Simulation summary

crystal & case & method & remark & hopping barrier to a neighbouring vacant W site [eV] \\
\hline
iridium in place of an tungsten atom in amorphous W$_4$N & unweighted average over sites & RPBE on r²SCAN geometries & not checked against measurements; a learned potential made the glass; other atoms move most in some hops; sites were chosen for an easy hop of the host's atom & 0.77 \\
iridium in place of an tungsten atom in amorphous W$_{36}$Si$_{14}$N$_{50}$ & unweighted average over sites & RPBE on r²SCAN geometries & not checked against measurements; a learned potential made the glass; some hops don't start from their lowest state; some hops end in hardly any well; the glass settled further at some sites; sites were chosen for an easy hop of the host's atom & 1.21 \\
gold in place of an tungsten atom in amorphous WN & unweighted average over sites & DFT (r2SCAN) & not checked against measurements; a learned potential made the glass; only 2 sites gave a value; sites were chosen for an easy hop of the host's atom & 0.45 \\
iridium in place of an tungsten atom in amorphous WN & unweighted average over sites & PBEsol on r²SCAN geometries & not checked against measurements; a learned potential made the glass; sites were chosen for an easy hop of the host's atom & 0.98 \\
Cu on W's site in amorphous W39Si23N38 & mean over sites & PBEsol on r²SCAN geometries & not checked against measurements; a learned potential made the glass; sites were chosen for an easy hop of the host's atom & 0.91 \\
In on W's site in amorphous WN & mean over sites & RPBE on r²SCAN geometries & not checked against measurements; a learned potential made the glass; only 2 sites gave a value; sites were chosen for an easy hop of the host's atom & 0.21 \\
silver in place of an tungsten atom in amorphous WSi$_2$ & unweighted average over sites & PBEsol on r²SCAN geometries & not checked against measurements; a learned potential made the glass; other atoms move most in some hops; some hops end in hardly any well; sites were chosen for an easy hop of the host's atom & 0.71 \\